Relaxed structures from a DFT study of interstitial H in amorphous InGaZnO4

They can include metastable forms and reference structures, such as a clean host or a free molecule. Learned potentials proposed many of the starting structures, and made any amorphous part.

A periodic cell (Ga24HIn24O96Zn24, charge +1), relaxed in r2SCAN:
169
Lattice="12.9342 0 0 0 12.9342 0 0 0 12.9342" pbc="T T T"
O 1.099 1.398 0.048
O 0.453 11.307 0.114
O 1.999 4.402 0.241
O 11.576 8.644 0.238
In 7.713 8.74 0.235
In 10.189 4.182 0.339
In 10.207 11.843 0.304
O 12.063 3.3 0.367
O 5.332 11.312 0.408
O 8.249 5.275 0.729
O 0.999 7.011 0.825
Zn 3.829 3.764 0.882
O 10.9 6.093 0.871
O 8.947 2.628 1
Zn 7.156 3.661 1.14
O 2.676 9.567 1.08
Zn 7.081 11.441 1.243
O 10.97 0.372 1.519
Zn 2.161 1.312 1.643
O 4.621 7.528 1.552
Ga 1.561 10.976 1.568
In 4.631 9.851 1.74
Zn 12.102 1.982 1.771
O 9.049 8.132 1.834
O 2.746 12.389 1.807
Zn 12.499 6.393 1.932
Ga 10.744 8.914 1.86
In 2.524 7.628 1.982
O 6.682 9.551 1.959
Ga 8.816 6.321 2.126
O 7.877 12.823 2.151
O 10.417 10.671 2.258
O 5.697 3.948 2.386
O 3.088 2.808 2.539
In 9.356 1.303 2.709
O 0.464 0.967 2.816
In 5.246 5.926 2.929
Zn 11.955 12.258 2.93
O 0.412 10.878 2.996
O 5.192 0.523 3.109
O 0.107 5 3.141
O 11.806 7.974 3.066
O 10.835 2.758 3.173
O 3.098 5.921 3.208
O 7.225 6.567 3.212
Zn 4.943 2.442 3.323
Ga 3.687 12.438 3.375
Zn 7.361 8.613 3.509
In 1.938 4.176 3.611
O 9.727 5.825 3.658
O 2.29 8.662 3.746
O 4.169 10.675 3.68
Ga 6.868 12.912 3.773
O 7.784 1.522 4.195
In 11.345 4.479 4.162
O 10.404 12.856 4.191
In 0.335 9.212 4.287
In 9.61 10.885 4.367
O 7.441 11.238 4.424
Ga 0.947 1.09 4.556
O 2.732 0.399 4.717
O 8.967 8.833 4.685
H 10.785 2.451 4.814
In 10.64 7.543 4.844
Zn 7.813 5.573 4.881
O 0.991 2.866 4.983
Zn 2.348 6.75 5.032
O 5.447 5.931 5.148
O 6.177 8.83 5.134
Ga 3.312 9.62 5.079
O 11.472 9.753 5.18
O 5.072 2.761 5.313
O 0.499 7.281 5.28
O 12.819 0.106 5.684
O 2.785 4.787 5.693
O 11.012 2.707 5.763
O 8.051 3.908 5.833
Ga 6.201 10.819 5.785
O 5.934 12.856 5.778
Ga 4.607 4.481 5.938
O 11.061 5.632 5.885
O 3.506 7.965 5.969
O 1.647 10.092 5.998
In 7.09 1.991 6.085
Ga 5.254 7.572 6.141
In 4.133 0.919 6.25
In 10.778 0.452 6.264
Zn 7.892 8.524 6.337
O 4.421 10.55 6.327
O 7.967 6.614 6.523
O 9.946 11.402 6.504
Zn 1.037 11.896 6.599
Ga 9.567 3.473 6.759
In 1.5 3.45 6.907
In 12.642 6.514 7.004
O 10.868 7.976 7.047
Ga 11.132 9.899 7.036
O 8.993 1.674 7.101
O 7.233 10.113 7.256
O 2.749 12.555 7.445
O 3.296 2.445 7.572
O 5.363 4.608 7.637
Zn 9.66 6.493 7.661
Ga 1.276 9.381 7.735
O 5.881 1.666 7.926
O 12.754 10.663 7.853
O 0.658 1.848 7.999
O 0.517 4.884 7.951
O 5.651 7.679 7.97
Ga 3.725 11.07 7.964
Zn 8.661 11.211 7.968
O 9.8 4.574 8.216
O 0.713 7.783 8.28
In 6.883 6.011 8.42
O 11.002 0.457 8.509
Ga 4.825 3.077 8.492
Zn 2.193 1.001 8.736
O 2.687 9.823 8.812
O 10.259 10.201 8.77
O 5.217 11.367 8.925
Zn 6.104 0.124 9.04
Zn 9.159 1.212 9.027
O 8.485 7.273 9.015
In 6.104 9.398 9.111
O 8.015 12.598 9.11
Ga 12.329 1.587 9.281
In 11.661 11.576 9.573
Zn 0.374 4.44 9.803
O 11.758 3.184 9.948
Ga 10.055 3.968 9.967
Zn 0.166 7.565 10.093
In 9.511 8.693 10.07
O 0.082 0.09 10.219
O 4.505 3.273 10.243
O 7.778 9.892 10.21
O 8.949 2.568 10.309
O 7.001 5.122 10.26
O 2.977 0.734 10.409
O 11.258 7.637 10.509
O 1.461 3.116 10.787
O 4.915 9.523 10.903
O 0.556 5.919 11.014
O 0.765 9.209 10.974
In 2.825 9.218 10.991
Ga 3.139 2.413 11.12
In 7.931 11.759 11.07
O 5.964 12.721 11.135
Zn 5.877 4.097 11.384
O 9.985 5.137 11.387
O 11.113 10.857 11.485
Zn 7.991 6.111 11.574
O 2.961 11.235 11.602
Ga 4.784 11.296 11.562
In 1.518 12.717 11.725
O 9.254 0.167 11.852
O 3.175 7.24 11.899
O 9.091 7.736 11.952
Zn 8.517 1.907 12.1
Ga 10.814 7.036 12.192
O 6.483 7.409 12.21
Ga 12.537 9.875 12.206
Zn 5.468 1.19 12.368
O 6.707 2.628 12.434
Ga 1.752 6.056 12.362
Ga 0.753 3.16 12.508
Ga 4.843 6.852 12.672
O 3.839 2.05 12.8
O 4.909 5.037 12.829
O 8.389 10.704 12.882

A periodic cell (Ga24HIn24O96Zn24, charge +1), relaxed in HSE06:
169
Lattice="12.9342 0 0 0 12.9342 0 0 0 12.9342" pbc="T T T"
O 1.109 1.409 0.037
O 0.486 11.316 0.12
O 1.977 4.413 0.228
O 12.032 3.289 0.347
In 10.169 4.226 0.313
In 7.722 8.68 0.25
O 11.586 8.7 0.266
In 10.181 11.821 0.3
O 5.338 11.303 0.438
O 10.995 6.09 0.799
O 1.044 7.014 0.835
Zn 3.798 3.765 0.861
O 8.312 5.227 0.874
O 8.992 2.604 0.982
O 2.704 9.575 1.112
Zn 7.185 3.648 1.155
Zn 7.113 11.406 1.242
O 10.948 0.341 1.518
O 4.644 7.514 1.552
Ga 1.574 10.974 1.579
Zn 2.126 1.313 1.657
Zn 12.05 1.981 1.759
O 9.065 8.092 1.831
In 4.65 9.849 1.757
O 2.731 12.4 1.833
Zn 12.533 6.388 1.927
Ga 10.74 8.91 1.89
In 2.558 7.634 1.984
O 6.691 9.522 1.953
O 7.862 12.821 2.149
Ga 8.782 6.312 2.224
O 10.38 10.658 2.273
O 5.706 3.954 2.398
O 3.066 2.824 2.537
In 9.348 1.295 2.7
O 0.433 0.981 2.819
In 5.246 5.913 2.933
Zn 11.948 12.254 2.926
O 0.398 10.857 2.984
O 5.187 0.528 3.134
O 11.803 7.964 3.08
O 10.815 2.749 3.205
O 0.101 4.993 3.157
O 3.106 5.922 3.209
Zn 4.922 2.452 3.317
O 7.204 6.577 3.278
Ga 3.688 12.44 3.381
Zn 7.349 8.621 3.524
In 1.933 4.184 3.615
O 9.732 5.841 3.723
O 2.285 8.657 3.744
O 4.159 10.675 3.674
Ga 6.868 12.918 3.765
O 7.787 1.516 4.201
In 11.337 4.481 4.166
O 10.391 12.838 4.196
In 0.333 9.204 4.281
In 9.6 10.884 4.378
O 7.43 11.252 4.436
Ga 0.936 1.098 4.55
O 2.724 0.406 4.711
O 8.976 8.836 4.678
H 10.777 2.456 4.8
In 10.652 7.545 4.87
O 1.008 2.865 4.987
Zn 7.775 5.577 4.951
Zn 2.351 6.757 5.028
O 6.175 8.834 5.144
Ga 3.3 9.624 5.072
O 5.436 5.938 5.168
O 11.478 9.719 5.196
O 5.061 2.766 5.311
O 0.509 7.3 5.295
O 12.812 0.117 5.679
O 2.772 4.786 5.677
O 10.989 2.696 5.756
Ga 6.193 10.843 5.798
O 5.914 12.869 5.798
O 8.023 3.901 5.877
Ga 4.584 4.479 5.932
O 11.108 5.643 5.882
O 3.5 7.977 5.968
O 1.642 10.097 5.993
In 7.076 1.979 6.082
Ga 5.24 7.589 6.143
In 10.773 0.441 6.25
In 4.118 0.933 6.232
Zn 7.887 8.542 6.309
O 4.413 10.551 6.311
O 9.956 11.388 6.506
O 7.966 6.636 6.591
Zn 1.024 11.899 6.59
Ga 9.553 3.434 6.763
In 1.504 3.444 6.903
In 12.662 6.51 6.999
Ga 11.136 9.888 7.043
O 8.984 1.64 7.08
O 10.822 7.966 7.074
O 7.232 10.122 7.245
O 2.743 12.561 7.427
O 3.302 2.443 7.558
O 5.311 4.622 7.63
Zn 9.657 6.455 7.712
Ga 1.275 9.388 7.726
O 5.898 1.689 7.93
O 0.559 4.896 7.938
O 12.752 10.665 7.851
Ga 3.712 11.078 7.94
O 0.668 1.861 8.004
O 5.664 7.715 7.967
Zn 8.664 11.198 7.976
O 9.829 4.53 8.204
O 0.673 7.809 8.269
In 6.826 6.011 8.384
O 11.016 0.454 8.496
Ga 4.824 3.081 8.492
Zn 2.203 1 8.726
O 2.687 9.829 8.799
O 10.279 10.204 8.777
O 5.215 11.382 8.869
Zn 6.109 0.129 9.03
Zn 9.158 1.18 9.005
In 6.081 9.44 9.1
O 8.01 12.58 9.12
O 8.514 7.116 9.185
Ga 12.337 1.587 9.276
In 11.668 11.587 9.567
Zn 0.404 4.443 9.791
O 11.778 3.185 9.94
Ga 10.066 3.929 9.96
In 9.533 8.696 10.043
Zn 0.179 7.582 10.099
O 7.8 9.891 10.13
O 0.081 0.089 10.215
O 4.499 3.247 10.24
O 6.911 5.096 10.184
O 8.98 2.52 10.299
O 2.953 0.733 10.412
O 11.275 7.667 10.534
O 1.457 3.116 10.796
O 4.916 9.565 10.887
O 0.622 5.937 10.977
O 0.788 9.211 10.997
In 2.838 9.234 10.983
Ga 3.127 2.408 11.12
In 7.906 11.726 11.065
O 5.955 12.702 11.143
Zn 8.076 6.225 11.209
O 9.902 5.11 11.347
Zn 5.862 4.104 11.396
O 11.145 10.891 11.489
O 2.955 11.241 11.614
Ga 4.771 11.306 11.61
In 1.511 12.726 11.723
O 9.2 0.121 11.877
O 3.202 7.264 11.898
O 9.116 7.778 11.937
Zn 8.538 1.898 12.099
Ga 10.838 7.131 12.232
O 6.505 7.4 12.165
Ga 12.558 9.904 12.21
Zn 5.489 1.218 12.347
O 6.727 2.644 12.436
Ga 1.777 6.072 12.352
Ga 0.732 3.167 12.509
Ga 4.872 6.852 12.659
O 3.849 2.055 12.785
O 4.891 5.043 12.831
O 8.377 10.652 12.861
